| Compound | Symmetry | Case | Functional | Remark | Result |
|---|---|---|---|---|---|
| H-covered Ge(001)-2×1, with its top layer of Si | - | band of the rock of SiH2 bonded to two Ge (2 modes per cell) at the reacting site before the step H* + H* → H2(g) (with both atoms from the first of two neighbouring top atoms that aren't dimerised (SiH-H and SiH-H); each site atom also has an outer H), 2.6 nm² per periodic cell | rev-vdW-DF2 | - | intensity-weighted ⟨ν̃_harm⟩ 353 1/cm |
| β-Si3N4(0001) with 6.0 NH2/nm² and 6.0 NH/nm² | - | band of the N-H stretch of hydrogen-bonded NH2 bonded to two Si (the higher in wavenumber of 2 such; one mode per cell) at the reacting site after the step N-H* + MoCl5 → N-MoCl4* + HCl, 1.5 nm² per periodic cell | rev-vdW-DF2 | such values missed their lab check in r2SCAN+rVV10; the product may have lower forms | vibrational frequency in the harmonic approximation 3054 1/cm |
| clean, 2×1-reconstructed (001) face of silicon | - | gain peak (mostly the antisymmetric stretch of H bonded to two Si) in the infrared difference spectrum (after less before, reacting groups only, field normal to the surface, 20 cm-1 line width) of the step Si2H6(g) → Si2H5* + H* (at the two atoms of one dimer (bare Si and bare Ge)), 2.4 nm² per periodic cell | r2SCAN+rVV10 | the product may have lower forms | vibrational frequency in the harmonic approximation 1788 1/cm |
| OH-terminated amorphous SiO2 (4.1 OH nm⁻²) | - | band of the antisymmetric C-H stretch of CH3 bonded to N (mixed with the antisymmetric C-H stretch of CH3 bonded to Si; the lower in wavenumber of 2 such; one mode per cell) at the reacting site before the step O-H* + O-SiMe2(NMe2)* → (O)2SiMe2* + HNMe2 (earlier: SiMe2(NMe2)2 binds at O-H and loses NMe2 as HNMe2), 1.5 nm² per periodic cell | DFT (PBEsol) | such values missed their lab check in r2SCAN+rVV10; one small patch, and a learned potential made the glass | vibrational frequency in the harmonic approximation 3033 1/cm |
| gaseous GeHF2 | - | name: difluorogermyl radical | ωB97X-D3(BJ) | - | harmonic vibrational frequency of mode 1 of 6 (ascending order) 236 1/cm; harmonic vibrational frequency of mode 2 of 6 (ascending order) 640 1/cm; harmonic vibrational frequency of mode 3 of 6 (ascending order) 646 1/cm; harmonic vibrational frequency of mode 4 of 6 (ascending order) 708 1/cm; harmonic vibrational frequency of mode 5 of 6 (ascending order) 710 1/cm; harmonic vibrational frequency of mode 6 of 6 (ascending order) 2019 1/cm |
| 4H-SiC | P63mc | Al on Si's site next to interstitial F, 4H polytype, charge 0, Cs symmetry, local vibrational mode: the 2nd highest of 4, mostly of atoms other than the defect's F and Al, in a phonon gap | HSE06 at r2SCAN's lattice | its lab check passed, but had no case like this | vibrational frequency in the harmonic approximation 714 1/cm |
| m-HfO2 | - | Sn-Si pair (Sn_Hf–Si_Hf), charge -2, C1 symmetry, local vibrational mode: the 3rd highest of 3 | HSE06 at r2SCAN's lattice | its lab check passed, but had no case like this; the structure may be metastable in r2SCAN; may lie within the host's longitudinal optical band | vibrational frequency in the harmonic approximation 845 1/cm |
| monoclinic InGaZnO4 | P2/m | H-vacancy pair (H_i–v_O), Ga and Zn ordered in rows, charge +1, Cs symmetry, local vibrational mode: the 3rd highest of 3 | DFT (r2SCAN) | - | vibrational frequency in the harmonic approximation 842 1/cm; harmonic frequency calculated in the 84-atom host supercell with one k-point 864 1/cm |